CdZnMg4S6 [C2/m], at 10 GPa / PET-OMAD-S (machine-learned potential) / cell volume per atom 15.8 Å³/atom
AlGa2Tl2Sb5 [R3m] / r2SCAN meta-GGA / lattice parameter a 4.496 Å / unit-cell parameter c 55.26 Å / theoretical density 6.098 g/cm3 / mean nearest-neighbor separation 2.706 Å